Computed values

[DFT-r2SCAN] ordered Zr₀.₅Ti₀.₅MnGe (space group Pmc2₁): largest atomic moment = 3.37 μB, magnetisation = 0.01 T, size of the spin polarisation at Fermi level = 20 %, lead of parallel spins over the best other order = -29 meV per magnetic atom
[DFT-r2SCAN] Sc₂Rh (space group I4/mmm): largest atomic moment = 0.25 μB, magnetisation = 0.22 T, size of the spin polarisation at Fermi level = 59 %, lead of parallel spins over the best other order = 9.9 meV per magnetic atom